According to ωB97X-D3(BJ), gaseous SiMe3(NiPr2)⁺ (doublet, cation of: (diisopropylamino)trimethylsilane) has a widest C–Si–N angle of 113 deg.